PBEsol on HSE06 geometries run on beta-Si3N4 (P63/m), Si on N's site next to Si on N's site, charge +1, spin 1/2, on the N site with 3 Si at a mean 1.73 Å and the N site with 3 Si at a mean 1.73 Å, about C3 symmetry, nucleus: N with 3 Si at 1.71 to 1.73 Å, 5.42 Å from the atom with the most spin, mean of 3 alike (remark: this charge is never the stable one) finished: a_iso(¹⁴N) = 0.52 MHz, ¹⁴N dipolar HFCC A_dip (A∥ = A_iso + 2A_dip) = 0.28 MHz, ¹⁴N NQCC = -2.09 MHz, integrated spin magnetization in the atom's Voronoi volume = 0.005 electrons
DD-PBE0 on HSE06 geometries run on AlN (aluminum nitride), pair made of Mg on the Al site and Ti on the Al site, charge +1, spin 1/2, about Cs symmetry, nucleus: N with 4 Al at 1.89 to 1.90 Å, 2.9 Å from the atom with the most spin, mean of 2 alike finished: a_iso(¹⁴N) = 2.47 MHz, ¹⁴N dipolar HFCC A_dip (A∥ = A_iso + 2A_dip) = 3.26 MHz, ¹⁴N NQCC = 0.39 MHz, integrated spin magnetization in the atom's Voronoi volume = 0.058 electrons